{"compound": "ordered Au2Te0.5Se2.5", "space_group": "I4/m, #87", "method": "rev-vdW-DF2", "density of states within about 0.2 eV of the Fermi energy [states/eV per atom]": 0.426}
{"compound": "SnSbO4", "space_group": "I-4m2, #119", "system": "lattice parameters set to SnBiO4 values", "method": "DFT-PBEsol", "density of states within about 0.2 eV of the Fermi energy [states/eV per atom]": 0.219}